NiFeCl6 (No. 162) by rev-vdW-DF2 (remark: doubtful) => average volume per atom 21.4 Å3/atom
ZnAgTe2 (No. 39) by BEEF-vdW (remark: doubtful: it includes the strain energy of another functional's geometry) => formation energy -0.14 eV atom⁻¹
ordered CdSe0.2Te0.8 (No. 119) by CAM-B3LYP (remark: without LO-TO splitting) => top zone-centre optical mode 177 cm-1
Au2CoSn (F-43m) by r2SCAN => formation energy 0.18 eV atom⁻¹
GaMn6Ge (No. 123), +1% biaxial strain in the (100) plane by r2SCAN => density of states within about 0.2 eV of the Fermi energy 0.704 states/eV per atom, degree of spin polarisation around EF -11.80 %, largest on-site spin moment 3.878 μB, strain energy 1.187 meV/atom, half-trace of the in-plane stress tensor (compression negative) 1.257 GPa
Ni2HfSb (No. 225) by LDA => formation energy -0.46 eV atom⁻¹
NbV2CrN4 (No. 160) by PBEsol+DMFT => calculated E_gap 0.00 eV
GaCu3Pd4 (No. 65), Cmmm order with 33% unlike pairs by rMS-RPBEl => density of states within about 0.4 eV of the Fermi energy 0.263 states/eV per atom
C2H4N4 (No. 14) by LDA => hole effective mass (harmonic mean over directions) 4.788 m0
AlAuNd (No. 189) by WC (remark: doubtful) => density of states within about 0.2 eV of the Fermi energy 5.027 states/eV per atom
Zr2V4TaMoGe4 (I4mm), on the lattice of Zr2Ti4TaMoGe4 by optB88-vdW => calculated E_gap 0.00 eV
CoNi2Rh3Al6 (Pm) by HSE06 => calculated E_gap 0.00 eV